Calculated properties

Si-precovered (15.4 adatoms/nm²) mixed Co/Si termination of CoSi(100) with one H adatom added, lateral cell area: 1.17 nm²
functional: RPBE//rev-vdW-DF2
remark: the same calculation in rev-vdW-DF2 missed its lab check on clean surfaces; the surface itself rearranges; the layer rearranges into a higher form than its reference, and a lower one may exist
formation energy (against H2(g)): -0.36 eV
change in adsorption energy from the clean surface (positive if weaker): -0.24 eV

wurtzite-structure GaN containing 16.7 at.% magnesium and 16.7 at.% silicon relative to total cations, (0001) thin film under +2% biaxial strain, one quasirandom Ga32Mg8Si8N48 supercell
functional: PBEsol
remark: not checked against measurements
static permittivity perpendicular to c (at fixed strain): 10.86
static permittivity along c (at fixed strain): 11.45

tungsten oxide (W3O8) (Pbam)
functional: r2SCAN+rVV10//rev-vdW-DF2
remark: not checked against measurements
harmonic free energy of formation at 200 °C (from solid W and O2 gas at 1 bar): -1.954 eV/atom
harmonic free energy of formation at 300 °C (from solid W and O2 gas at 1 bar): -1.888 eV/atom
harmonic free energy of formation at 400 °C (from solid W and O2 gas at 1 bar): -1.823 eV/atom

AlF2* on Al/Ir-terminated IrAl(110)
functional: r2SCAN+rVV10//rev-vdW-DF2
remark: the same calculation in rev-vdW-DF2 missed its lab check
formation energy (against Al(s), HF(g) and H2(g)): -4.88 eV

metal-ferroelectric-metal stack of (001)-oriented P4mm BaTiO3 and V(001) electrodes at zero bias, 16 cation planes thick, ending in TiO2 below and BaO above, bcc V strained to fit the film, abrupt single-domain model, polarized away from the top interface, planes counted from the interface that the polarization points away from
functional: r2SCAN+rVV10
remark: not checked against measurements; the electrode is strained by up to 5.9%
out-of-plane polar cation-anion offset in cation plane 1: 0.54 Å
out-of-plane polar cation-anion offset in cation plane 2: 0.24 Å
out-of-plane polar cation-anion offset in cation plane 3: 0.20 Å
out-of-plane polar cation-anion offset in cation plane 4: 0.19 Å
out-of-plane polar cation-anion offset in cation plane 5: 0.16 Å
out-of-plane polar cation-anion offset in cation plane 6: 0.17 Å

Al substitutional at the Ga site of freestanding single-layer GaS
functional: rev-vdW-DF2
most stable charge with Fermi level in mid gap: 0.00 e

In- and Nb-codoped o-Hf0.5Zr0.5O2 (Pca2₁), In at 12.5% and Nb at 12.5% of the cation sublattice, unstressed, one Hf12Zr12In4Nb4O64 SQS, uniform polarization inversion, polar → tetragonal → reversed polar
functional: HSE06 on r2SCAN+rVV10 geometries
calculated band gap (at the transition state): 4.67 eV

3R-molybdenum disulfide (R3m), Mg in an interstitial position (Mg_i)
functional: DD-RSH-CAM
remark: a lower state may be missing; a less sure level; may be too deep; a charge may not be stable; this method missed its lab check
transition level above valence band (+2/+1): 0.97 eV
transition level below conduction band (+2/+1): 0.41 eV
transition level above valence band (+1/0): 1.16 eV
transition level below conduction band (+1/0): 0.22 eV

W/o-Hf0.5Zr0.5O2/W stack in short circuit ((001)-oriented Pca2_1 film, (110)-oriented metal), 8 cation planes thick, ordered alloy, bcc W strained to fit the film, abrupt single-domain model, polarization counted from cubic fluorite, with 1/2 O added and 1/2 H added for each outermost cation at its top interface, at the bottom electrode
functional: RPBE on r2SCAN+rVV10 geometries
remark: the same calculation in r2SCAN+rVV10 missed its lab check; includes any change in the interface's bonding
change in the electron barrier on polarization switching (pointing away from the electrode minus toward it): -0.31 eV

AlI3* on Al/Ni-terminated NiAl(110)
functional: rev-vdW-DF2
shortest bond from adsorbate Al to surface Ni: 2.30 Å
shortest bond from adsorbate Al to surface Al: 3.16 Å
shortest bond from adsorbate I to surface Al: 3.08 Å
shortest bond from adsorbate I to surface Ni: 2.81 Å
longest Al-I bond length within the adsorbate: 2.69 Å

the aqueous cleavage of the Si-O bond of Si(OSiH3)2(OH)-OSiH3 (a cluster model of SiO2) by water (helped by acetic acid), 3 further explicit waters, etchant at 1 mol/L, associative path
functional: ωB97M-V/C-PCM//B3LYP-D4
remark: this method missed its lab check; the change with temperature is unreliable
log10 of the Eyring rate per bond in s⁻¹ (80 °C, 1 mol/L of etchant): -2.3

amorphous In-Ga-Zn-O (In:Ga:Zn = 4:2:3), H atom (of a hydroxyl; nearest O at 0.971 and 1.96 Å; its O has In at 2.08 Å (which has 6 O), In at 2.20 Å (5 O)) at interstitial H (charge +1; as a hydroxyl; nearest metals Ga at 2.4 Å, Zn at 2.5 Å, In at 2.5 Å, Zn at 2.7 Å and In at 2.7 Å)
functional: HSE06 on r2SCAN geometries
remark: such values missed their lab check, which had only other elements; a learned potential made the glass
quadrupole coupling C_Q of ²H: 0.273 MHz
field-gradient asymmetry η: 0.07